Computed values

Al4Zr2C5 (aluminum zirconium carbide) (space group R-3m, #166), Al-site Bi (site 1 of 2), sublattice concentration 1/12 by r²SCAN → N(E) within ~0.4 eV of E_F 0.076 states/eV per atom
Cu3Au-type Ir3Ti, Ir-site Mo, sublattice concentration 1/24 by PBEsol+SOC → N(E) within ~0.4 eV of E_F 0.744 states/eV per atom
PdCu6 intermetallic (space group R-3m, #166), neutral Pd antisite on the Cu site (site 3 of 3), calculated in a cell of 28 atoms by GGA-PBEsol → N(E) within ~0.4 eV of E_F 0.316 states/eV per atom
SrMg2Rh2 intermetallic (space group I4/mmm, #139), neutral interstitial H, calculated in a cell of 25 atoms by r²SCAN → N(E) within ~0.4 eV of E_F 0.375 states/eV per atom
MoVS4 (molybdenum vanadium sulfide), two-dimensional structure by r²SCAN → N(E) within ~0.4 eV of E_F 0.496 states/eV per atom
Ta3Co2Cu intermetallic (space group P4/mmm, #123) by BEEF-vdW → N(E) within ~0.4 eV of E_F 1.014 states/eV per atom
Mo3Al8 intermetallic (space group C2/m, #12), Mo-site Au (11-fold site), 16.7% Au substitution by GGA-PBEsol → N(E) within ~0.4 eV of E_F 0.326 states/eV per atom
Y2CoZn intermetallic (space group P4/mmm, #123), neutral Zn vacancy, calculated in a cell of 32 atoms by GGA-PBEsol → N(E) within ~0.4 eV of E_F 0.777 states/eV per atom, spin polarization P close to the Fermi level -5.90 %, total spin moment m_s of the cell 3.91 μB, largest on-site spin moment 0.805 μB